Crystal, Case, Theory, Remark, Result
S at the Rh(111)/3C-SiC(111) coincidence interface with Si-terminated SiC, "one solute per 0.75 nm² of interface, lattice-matched at 4:3 surface cells with a 30° twist, mismatch strain of 0.7% and 0.7% taken up by SiC", RPBE, "the same calculation in r2SCAN missed its lab check; an idealized interface, with no sites tried inside the SiC; the conductor would break within itself first", "Rice-Wang change in work of separation per solute atom, solute on the Rh fracture surface (negative if embrittling) -2.69 eV"
isolated Mo adatom on strained Cu(110) (in-plane εxx = εyy = −1.5%), -, transition-state theory on RPBE with r²SCAN+rVV10's prefactor, "not checked against measurements; the adatom is metastable, as it's lower once it enters or rearranges the surface; functionals disagree on its spin; the prefactor is assumed, and may be tenfold off", "kex per path, adatom ↔ surface atom (T = 25 °C) 1.8e+10 s⁻¹; kex per path, adatom ↔ surface atom (T = 100 °C) 4.5e+10 s⁻¹"
RhCp(CO)2 adsorbed on Al/Rh-terminated RhAl(110), -, r²SCAN+rVV10//rev-vdW-DF2, the same calculation in rev-vdW-DF2 missed its lab check, "energy of adsorption (negative = exothermic) -2.98 eV; E_f (vs. Rh(s), CH4(g), H2O(g), H2(g)) 8.46 eV"
Ru(acac)(CO) adsorbed on Ru(0001), acac: acetylacetonate, r²SCAN+rVV10//rev-vdW-DF2, the same calculation in rev-vdW-DF2 missed its lab check, "E_f (vs. Ru(s), CH4(g), H2O(g), H2(g)) 6.25 eV"